DFT results

Al2SnTe in I-42d (at 600 K) was studied in r2SCAN+rVV10, where its median free path (heat carriers) equals 110 nm, its median speed (heat carriers) equals 2.3 km/s and its median lifetime (heat carriers) equals 47 ps. Within r2SCAN+U, CoMnTeO<sub>6</sub> in P4<sub>2</sub>nm, tetragonal (at T = 300 K) is found to have a median free path (heat carriers) of 82 nm, a median speed (heat carriers) of 3.9 km/s and a median lifetime (heat carriers) of 19 ps. Within r2SCAN, YbAsO4 in I41/amd (at 600 K) is found to have a median free path (heat carriers) of 19 nm, a median speed (heat carriers) of 3.0 km/s and a median lifetime (heat carriers) of 6.2 ps. Within r2SCAN+rVV10, CdGa<sub>2</sub>SnAs<sub>4</sub> in I-42m, tetragonal (at T = 600 K) is found to have a median free path (heat carriers) of 77 nm, a median speed (heat carriers) of 2.3 km/s and a median lifetime (heat carriers) of 34 ps. Within r2SCAN, Ca5N2S2 in C2/m (at 600 K) is found to have a median free path (heat carriers) of 12 nm, a median speed (heat carriers) of 3.8 km/s and a median lifetime (heat carriers) of 2.9 ps. CdP<sub>4</sub> in P2<sub>1</sub>/c, monoclinic (at T = 300 K) was studied in r2SCAN, where its median free path (heat carriers) equals 2.9 nm, its median speed (heat carriers) equals 1.7 km/s and its median lifetime (heat carriers) equals 2.0 ps. Sm(SeO3)Cl in Pnma (at 300 K) was studied in r2SCAN, where its median free path (heat carriers) equals 16 nm, its median speed (heat carriers) equals 2.2 km/s and its median lifetime (heat carriers) equals 6.3 ps. Within r2SCAN, L21 Co<sub>2</sub>FeAl (at T = 300 K) is found to have a median free path (heat carriers) of 43 nm, a median speed (heat carriers) of 3.5 km/s and a median lifetime (heat carriers) of 13 ps. Within r2SCAN, ordered Na<sub>0.5</sub>Li<sub>1.5</sub>Si<sub>3</sub> in Pnma, orthorhombic (at T = 600 K) is found to have a median free path (heat carriers) of 12 nm, a median speed (heat carriers) of 3.8 km/s and a median lifetime (heat carriers) of 3.2 ps. MgWO4 in P2/c (at 600 K) was studied in r2SCAN, where its median free path (heat carriers) equals 11 nm, its median speed (heat carriers) equals 2.6 km/s and its median lifetime (heat carriers) equals 4.0 ps. CrSiAsO in Pmc2<sub>1</sub>, orthorhombic (at T = 300 K) was studied in r2SCAN, where its median free path (heat carriers) equals 19 nm, its median speed (heat carriers) equals 2.9 km/s and its median lifetime (heat carriers) equals 6.3 ps. MoFeGe in F-43m, cubic (at T = 600 K) was studied in r2SCAN, where its median free path (heat carriers) equals 24 nm, its median speed (heat carriers) equals 3.4 km/s and its median lifetime (heat carriers) equals 5.8 ps. ZrS<sub>3</sub> in P2<sub>1</sub>/m, monoclinic (at T = 300 K) was studied in r2SCAN+rVV10, where its median free path (heat carriers) equals 67 nm, its median speed (heat carriers) equals 2.9 km/s and its median lifetime (heat carriers) equals 20 ps. Within r2SCAN, orthorhombic Sm<sub>2</sub>TiO<sub>5</sub> (at T = 600 K) is found to have a median free path (heat carriers) of 32 nm, a median speed (heat carriers) of 3.0 km/s and a median lifetime (heat carriers) of 9.7 ps. MgHgSi<sub>2</sub>P<sub>4</sub> in I-4, tetragonal (at T = 300 K) was studied in r2SCAN, where its median free path (heat carriers) equals 170 nm, its median speed (heat carriers) equals 2.5 km/s and its median lifetime (heat carriers) equals 82 ps. Within r2SCAN+U, BaMoSbO<sub>6</sub> in P312, trigonal (at T = 300 K) is found to have a median free path (heat carriers) of 14 nm, a median speed (heat carriers) of 2.5 km/s and a median lifetime (heat carriers) of 6.4 ps.